DFT results

At the PBEsol level, L12 Pd3Pb (remark: doubtful: two programs disagree under PBEsol) shows a refractive index at 193 nm of 1.279.
At the r2SCAN level, Ta5AgIn4 (#123) (under an applied pressure of 8 GPa) shows a refractive index at 193 nm of 1.985 and an extinction coefficient at 193 nm of 2.614.
According to r2SCAN, YMn2O6 (P-31m) has a refractive index at 193 nm of 1.421.
According to revTPSS, Mg2Y3 (#123) (under an applied pressure of 3 GPa) (remark: doubtful) has a refractive index at 193 nm of 1.229.
According to r2SCAN+D4, simple hexagonal Si (#191) (starting from the Cmcm structure) has a refractive index at 193 nm of 0.548 and an extinction coefficient at 193 nm of 2.886. Measurements on Si (Fd-3m) find a refractive index of 3.49 (at 1350 nm).
According to r2SCAN, Au3AgIn5 (#119) (remark: doubtful: two programs disagree under PBEsol) has a refractive index at 193 nm of 0.758.
At the r2SCAN level, SnCdSSe (P2/m) (-2.4% biaxial strain in the (001) plane) shows a refractive index at 193 nm of 1.128 and an extinction coefficient at 193 nm of 1.916.
At the PBEsol level, Tl2LiAlH6 (Fm-3m) shows a refractive index at 193 nm of 0.983, an extinction coefficient at 193 nm of 2.127, a long-wavelength refractive index (mean over directions) of 2.814 and a birefringence (extraordinary less ordinary index) of 0.000.
According to PBEsol, Pt4Cu2InGa (#139) (remark: doubtful: two programs disagree under PBEsol) has a refractive index at 193 nm of 1.746.
According to TASK, MgPb3Se2Te2 (#35) (remark: doubtful) has a refractive index at 193 nm of 1.010.
At the r2SCAN level, ScPt2Au (P4/mmm) (remark: doubtful: two programs disagree under PBEsol) shows a refractive index at 193 nm of 1.117.
At the DD-r2SCANH level, Ga4AlP5 (#119) (under an applied pressure of 3 GPa) (remark: doubtful) shows a refractive index at 193 nm of 2.126.